Computed values

Cu(100) (clean surface), surface Cu atom (bonded to 8 Cu, and to Si of the adsorbate; level with the adsorbate-free surface's top heavy atom) beside reacted SiH2I2 (split into SiH2 (on Cu) and 2 × I (on Cu)), adsorption density 0.99 nm⁻² / PBEsol ΔSCF on r2SCAN+rVV10 geometries (remark: its lab check passed, but had no case like this; other products may be lower) / Cu 2p3/2 core-level binding energy (CLBE, Fermi-level reference, aligned to one measured peak): 932.85 eV / Cu 2p3/2 relative binding energy (substrate line set to zero): 0.04 eV
pristine Cu₂O (111) facet, surface Cu atom (bonded to 2 O; 0.6 Å below the adsorbate-free surface's top heavy atom) beside reacted 1,3-dimethylimidazol-2-ylidene (turned into C5H8N2O (with O from the slab, with no bond to the surface)), adsorption density 0.81 nm⁻² / PBEsol ΔSCF on r2SCAN+rVV10 geometries (remark: its lab check passed, but had no case like this; another termination may be more stable; the surface is metastable, as it has a lower form; includes a rearrangement of the slab; its calibration, in a metal, may not carry over; other products may be lower; less sure for a transition metal in a compound) / Cu 2p3/2 BE (vs. E_vac of the adsorbate-free surface, one-point calibration to experiment): 937.57 eV